Computed values

We ran LDA on SnSi4C5 [I-4m2] (-0.75% biaxial strain in the (100) plane) (remark: doubtful) and found that its harmonic mean of the directional hole effective masses is 0.553 m₀.
We ran LDA on InB2N2P [P3m1] and found that its harmonic mean of the directional hole effective masses is 0.353 m₀.
When a sheet of Sb4SSe5 is calculated with PBE, the harmonic mean of the directional hole effective masses is 0.713 m₀.
We ran PBEsol on monoclinic SnSi5Ge6 [No. 5] (uniaxially strained by +3% along [010], zero transverse strain) and found that its harmonic mean of the directional hole effective masses is 0.094 m₀ and its uniaxial normal stress (compression negative) is 3.679 GPa.
We ran rev-vdW-DF2 on tetragonal BaCaTi2O6 [No. 123] (+2.25% shear deformation between [110] and [001]) (remark: doubtful) and found that its harmonic mean of the directional hole effective masses is 1.160 m₀.
When orthorhombic YSc2Ga2N5 [No. 44] (uniaxial strain ε = +0.8% along [001]) is calculated with LDA, the harmonic mean of the directional hole effective masses is 0.443 m₀, the strain energy is 0.660 meV atom⁻¹ and the uniaxial normal stress (compression negative) is 2.386 GPa.
When Zr4O7Se [Pmm2] is calculated with r²SCAN, the harmonic mean of the directional hole effective masses is 0.915 m₀.
We ran PBEsol on monoclinic HgZn4S3Se2 [No. 8] (biaxial ε_∥ = +2%, (0001) plane) (remark: doubtful: the gap is so narrow that the bands may be inverted) and found that its harmonic mean of the directional hole effective masses is 0.180 m₀.
When trigonal Ca3P2 [No. 164] is calculated with PBEsol, the harmonic mean of the directional hole effective masses is 0.424 m₀.
When diopside (CaMgSi2O6) [C2/c] (+2% biaxial strain in the (001) plane) is calculated with LDA, the harmonic mean of the directional hole effective masses is 1.824 m₀, the strain energy is 5.894 meV atom⁻¹ and the average in-plane normal stress (+ tensile, − compressive) is 4.534 GPa.
When monoclinic AuSbW2O8 [No. 3] is calculated with PBEsol, the harmonic mean of the directional hole effective masses is 1.165 m₀.
When tetragonal Mg2ZrSnO6 [No. 123] is calculated with LDA (remark: doubtful), the harmonic mean of the directional hole effective masses is 1.453 m₀.
We ran mBJ on rhombohedral SrAl2HfO6 [No. 155] (under 4 GPa) (remark: doubtful) and found that its harmonic mean of the directional hole effective masses is 1.886 m₀.
When rhombohedral GeSi7 [No. 160] (biaxially strained by -2.25% in the (0001) plane, cell otherwise fixed) is calculated with PBEsol (remark: doubtful: the gap is so narrow that the bands may be inverted), the harmonic mean of the directional hole effective masses is 0.208 m₀.
We ran PBE+D3 on cubic Na2LuAgI6 [No. 225] and found that its harmonic mean of the directional hole effective masses is 0.458 m₀.
When InGa5PAs5 [Cm] is calculated with PBE+D3(BJ), the harmonic mean of the directional hole effective masses is 0.072 m₀.